HSE06+BSE run on hexagonal Kr (space group P6₃/mmc, No. 194), at 8 GPa finished: refractive index at 589 nm including excitonic effects = 1.756; vs measured: Kr (solid, Fm-3m) at ambient pressure: refractive index 1.346 (at 546.1 nm, solid at the triple point)
HSE06+BSE run on orthorhombic ClH₃Pb (space group Cmc2₁, No. 36), at 1 GPa finished: refractive index at 589 nm including excitonic effects = 2.179
HSE06+BSE run on kyanite (Al2SiO5) (space group P-1) finished: refractive index at 589 nm including excitonic effects = 1.750; vs measured: refractive index 1.72 (kyanite, natural mineral)
HSE06+BSE run on SrB2O3F2 (space group P31m) finished: refractive index at 589 nm including excitonic effects = 1.718